compound  space group  system  theory  near-Fermi-level density of states (DOS, window half-width ≈ 0.4 eV) [states/eV per atom]
La₂Rh₄Si₄ON  #123  1:1 superlattice  AM05  0.402